Computed values

## LiPtPb₄ [I4/mcm]
G0W0 from r²SCAN results
hot-electron lifetime at 2 eV (G0W0): 9.76 fs
G0W0 electron inelastic mean free path at 2 eV: 6.0 nm
G0W0 electron inelastic mean free path at 5 eV: 1.7 nm
τ_h at 2 eV (G₀W₀): 10.3 fs
G0W0 hole inelastic mean free path at 2 eV: 4.0 nm

## Y₄GeTe₃ [R-3m], start: r²SCAN
G0W0 from r²SCAN results
hot-electron lifetime at 2 eV (G0W0): 4.2 fs
G0W0 electron inelastic mean free path at 2 eV: 1.5 nm
τ_h at 2 eV (G₀W₀): 6.4 fs
G0W0 hole inelastic mean free path at 2 eV: 1.62 nm
G0W0 electron inelastic mean free path at 5 eV: 0.7 nm

## Ti2TaCo [Fm-3m]
G0W0 from r²SCAN results
hot-electron lifetime at 2 eV (G0W0): 4.6 fs
G0W0 electron inelastic mean free path at 2 eV: 1.0 nm
G0W0 electron inelastic mean free path at 5 eV: 0.4 nm
τ_h at 2 eV (G₀W₀): 3.3 fs
G0W0 hole inelastic mean free path at 2 eV: 0.8 nm

## Ba₅AlI₄ [I4/m]
G0W0 from r²SCAN results
hot-electron lifetime at 2 eV (G0W0): 2.59 fs
G0W0 electron inelastic mean free path at 2 eV: 0.8 nm
G0W0 electron inelastic mean free path at 5 eV: 0.3 nm

## Nb₂Ru₃Zn [P-3m1]
G0W0 from r²SCAN results
hot-electron lifetime at 2 eV (G0W0): 10.6 fs
G0W0 electron inelastic mean free path at 2 eV: 3.3 nm
G0W0 electron inelastic mean free path at 5 eV: 1.8 nm
τ_h at 2 eV (G₀W₀): 18.0 fs
G0W0 hole inelastic mean free path at 2 eV: 5.5 nm

## Li3Sc2 [I4/mmm], start: r²SCAN
G0W0 from r²SCAN results
hot-electron lifetime at 2 eV (G0W0): 2.02 fs
G0W0 electron inelastic mean free path at 2 eV: 0.4 nm
τ_h at 2 eV (G₀W₀): 1.3 fs
G0W0 hole inelastic mean free path at 2 eV: 0.8 nm
G0W0 electron inelastic mean free path at 5 eV: 0.2 nm

## Ti₂AlN MAX phase
G0W0 from r²SCAN results
hot-electron lifetime at 2 eV (G0W0): 5.3 fs
G0W0 electron inelastic mean free path at 2 eV: 1.41 nm
G0W0 electron inelastic mean free path at 5 eV: 0.5 nm
τ_h at 2 eV (G₀W₀): 5.3 fs
G0W0 hole inelastic mean free path at 2 eV: 1.8 nm

## Nb₂B [I4/mcm]
G0W0 from r²SCAN results
hot-electron lifetime at 2 eV (G0W0): 9.1 fs
G0W0 electron inelastic mean free path at 2 eV: 5.6 nm
G0W0 electron inelastic mean free path at 5 eV: 0.6 nm
τ_h at 2 eV (G₀W₀): 7.6 fs
G0W0 hole inelastic mean free path at 2 eV: 1.8 nm

## SrZr₃N₄ [R-3m]
G0W0 from r²SCAN results
hot-electron lifetime at 2 eV (G0W0): 5.3 fs
G0W0 electron inelastic mean free path at 2 eV: 3.4 nm
G0W0 electron inelastic mean free path at 5 eV: 0.81 nm
τ_h at 2 eV (G₀W₀): 9.8 fs
G0W0 hole inelastic mean free path at 2 eV: 3.7 nm

## TaNbSe₃ [P2₁/m]
G0W0 from r²SCAN results
hot-electron lifetime at 2 eV (G0W0): 5.2 fs
G0W0 electron inelastic mean free path at 2 eV: 1.3 nm
G0W0 electron inelastic mean free path at 5 eV: 0.6 nm
τ_h at 2 eV (G₀W₀): 5.7 fs
G0W0 hole inelastic mean free path at 2 eV: 1.8 nm

## Ti₄GaSn [P-6m2]
G0W0 from r²SCAN results
hot-electron lifetime at 2 eV (G0W0): 3.7 fs
G0W0 electron inelastic mean free path at 2 eV: 0.73 nm
G0W0 electron inelastic mean free path at 5 eV: 0.4 nm
τ_h at 2 eV (G₀W₀): 3.5 fs
G0W0 hole inelastic mean free path at 2 eV: 0.8 nm

## SrCa₂Rh [Pnma], start: r²SCAN
G0W0 from r²SCAN results
hot-electron lifetime at 2 eV (G0W0): 3.9 fs
G0W0 electron inelastic mean free path at 2 eV: 0.7 nm
τ_h at 2 eV (G₀W₀): 5.2 fs
G0W0 hole inelastic mean free path at 2 eV: 0.4 nm
G0W0 electron inelastic mean free path at 5 eV: 0.2 nm

## MoSn₂ [I4/mmm]
G0W0 from r²SCAN results
hot-electron lifetime at 2 eV (G0W0): 14.1 fs
G0W0 electron inelastic mean free path at 2 eV: 8.3 nm
G0W0 electron inelastic mean free path at 5 eV: 2.5 nm
τ_h at 2 eV (G₀W₀): 12.8 fs
G0W0 hole inelastic mean free path at 2 eV: 4.5 nm

## CaPd₄Si₃ [P2₁/m], start: r²SCAN
G0W0 from r²SCAN results
hot-electron lifetime at 2 eV (G0W0): 6.9 fs
G0W0 electron inelastic mean free path at 2 eV: 4.0 nm
τ_h at 2 eV (G₀W₀): 8.4 fs
G0W0 hole inelastic mean free path at 2 eV: 2.4 nm
G0W0 electron inelastic mean free path at 5 eV: 0.7 nm

## PdZnIn [Pnma], start: r²SCAN
G0W0 from r²SCAN results
hot-electron lifetime at 2 eV (G0W0): 16.0 fs
G0W0 electron inelastic mean free path at 2 eV: 15.1 nm
τ_h at 2 eV (G₀W₀): 13.9 fs
G0W0 hole inelastic mean free path at 2 eV: 7.4 nm
G0W0 electron inelastic mean free path at 5 eV: 3.3 nm

## SrAuP [P6₃/mmc]
G0W0 from r²SCAN results
hot-electron lifetime at 2 eV (G0W0): 17.5 fs
G0W0 electron inelastic mean free path at 2 eV: 8.0 nm
G0W0 electron inelastic mean free path at 5 eV: 1.9 nm
τ_h at 2 eV (G₀W₀): 20.3 fs
G0W0 hole inelastic mean free path at 2 eV: 8.5 nm

## Pt5HgP [P4/mmm]
G0W0 from r²SCAN results
hot-electron lifetime at 2 eV (G0W0): 11.5 fs
G0W0 electron inelastic mean free path at 2 eV: 8.1 nm
G0W0 electron inelastic mean free path at 5 eV: 2.3 nm
τ_h at 2 eV (G₀W₀): 4.8 fs
G0W0 hole inelastic mean free path at 2 eV: 1.27 nm

## SrRh2B2 [Fddd]
G0W0 from r²SCAN results
hot-electron lifetime at 2 eV (G0W0): 9.5 fs
G0W0 electron inelastic mean free path at 2 eV: 4.0 nm
G0W0 electron inelastic mean free path at 5 eV: 1.2 nm
τ_h at 2 eV (G₀W₀): 11.5 fs
G0W0 hole inelastic mean free path at 2 eV: 2.1 nm

## Hf₂GaC [P6₃/mmc]
G0W0 from r²SCAN results
hot-electron lifetime at 2 eV (G0W0): 9.1 fs
G0W0 electron inelastic mean free path at 2 eV: 5.9 nm
G0W0 electron inelastic mean free path at 5 eV: 1.0 nm
τ_h at 2 eV (G₀W₀): 5.5 fs
G0W0 hole inelastic mean free path at 2 eV: 2.1 nm

## Sc₂InN [P6₃/mmc]
G0W0 from r²SCAN results
hot-electron lifetime at 2 eV (G0W0): 4.4 fs
G0W0 electron inelastic mean free path at 2 eV: 1.7 nm
G0W0 electron inelastic mean free path at 5 eV: 0.3 nm
τ_h at 2 eV (G₀W₀): 3.8 fs
G0W0 hole inelastic mean free path at 2 eV: 2.3 nm

## Ta₄CN [C2/m]
G0W0 from r²SCAN results
hot-electron lifetime at 2 eV (G0W0): 10.7 fs
G0W0 electron inelastic mean free path at 2 eV: 5.8 nm
G0W0 electron inelastic mean free path at 5 eV: 0.8 nm
τ_h at 2 eV (G₀W₀): 13.6 fs
G0W0 hole inelastic mean free path at 2 eV: 4.3 nm

## Sc₂AgHg [Fm-3m]
G0W0 from r²SCAN results
hot-electron lifetime at 2 eV (G0W0): 2.6 fs
G0W0 electron inelastic mean free path at 2 eV: 0.8 nm
G0W0 electron inelastic mean free path at 5 eV: 0.3 nm
τ_h at 2 eV (G₀W₀): 2.3 fs
G0W0 hole inelastic mean free path at 2 eV: 2.0 nm

## Au3In2 [P-3m1]
G0W0 from r²SCAN results
hot-electron lifetime at 2 eV (G0W0): 14.9 fs
G0W0 electron inelastic mean free path at 2 eV: 16.8 nm
G0W0 electron inelastic mean free path at 5 eV: 3.24 nm
τ_h at 2 eV (G₀W₀): 16.2 fs
G0W0 hole inelastic mean free path at 2 eV: 17.0 nm

## Th2Se3 [Pnma]
G0W0 from r²SCAN results
hot-electron lifetime at 2 eV (G0W0): 2.7 fs
G0W0 electron inelastic mean free path at 2 eV: 0.1 nm
G0W0 electron inelastic mean free path at 5 eV: 0.3 nm
τ_h at 2 eV (G₀W₀): 4.2 fs
G0W0 hole inelastic mean free path at 2 eV: 1.21 nm

## Li₄CdIn₃ [Im-3m]
G0W0 from r²SCAN results
hot-electron lifetime at 2 eV (G0W0): 9.9 fs
G0W0 electron inelastic mean free path at 2 eV: 12.3 nm
G0W0 electron inelastic mean free path at 5 eV: 2.8 nm
τ_h at 2 eV (G₀W₀): 7.0 fs
G0W0 hole inelastic mean free path at 2 eV: 6.3 nm

## Zr₄TaN₄ [I4/m]
G0W0 from r²SCAN results
hot-electron lifetime at 2 eV (G0W0): 8.4 fs
G0W0 electron inelastic mean free path at 2 eV: 3.6 nm
G0W0 electron inelastic mean free path at 5 eV: 0.6 nm
τ_h at 2 eV (G₀W₀): 4.7 fs
G0W0 hole inelastic mean free path at 2 eV: 2.4 nm

## Y₂AsS [R-3m]
G0W0 from r²SCAN results
hot-electron lifetime at 2 eV (G0W0): 6.1 fs
G0W0 electron inelastic mean free path at 2 eV: 4.0 nm
G0W0 electron inelastic mean free path at 5 eV: 1.0 nm
τ_h at 2 eV (G₀W₀): 26.2 fs
G0W0 hole inelastic mean free path at 2 eV: 9.0 nm

## Pd₅InSe [P4/mmm]
G0W0 from r²SCAN results
hot-electron lifetime at 2 eV (G0W0): 7.5 fs
G0W0 electron inelastic mean free path at 2 eV: 4.9 nm
G0W0 electron inelastic mean free path at 5 eV: 1.7 nm
τ_h at 2 eV (G₀W₀): 7.9 fs
G0W0 hole inelastic mean free path at 2 eV: 1.5 nm

## A15 Mo₃Ge [Pm-3n]
G0W0 from r²SCAN results
hot-electron lifetime at 2 eV (G0W0): 9.3 fs
G0W0 electron inelastic mean free path at 2 eV: 3.14 nm
G0W0 electron inelastic mean free path at 5 eV: 0.8 nm
τ_h at 2 eV (G₀W₀): 15.3 fs
G0W0 hole inelastic mean free path at 2 eV: 4.3 nm

## Nb₃C [P6₃22]
G0W0 from r²SCAN results
hot-electron lifetime at 2 eV (G0W0): 5.8 fs
G0W0 electron inelastic mean free path at 2 eV: 2.0 nm
G0W0 electron inelastic mean free path at 5 eV: 0.5 nm
τ_h at 2 eV (G₀W₀): 4.6 fs
G0W0 hole inelastic mean free path at 2 eV: 0.9 nm

## orthorhombic iron tetraboride
G0W0 from r²SCAN results
hot-electron lifetime at 2 eV (G0W0): 3.7 fs
G0W0 electron inelastic mean free path at 2 eV: 1.4 nm
G0W0 electron inelastic mean free path at 5 eV: 1.5 nm
τ_h at 2 eV (G₀W₀): 5.9 fs
G0W0 hole inelastic mean free path at 2 eV: 1.54 nm

## Ni₄GaGe₃ [Pmc2₁]
G0W0 from r²SCAN results
hot-electron lifetime at 2 eV (G0W0): 9.1 fs
G0W0 electron inelastic mean free path at 2 eV: 5.5 nm
G0W0 electron inelastic mean free path at 5 eV: 1.54 nm
τ_h at 2 eV (G₀W₀): 5.5 fs
G0W0 hole inelastic mean free path at 2 eV: 0.5 nm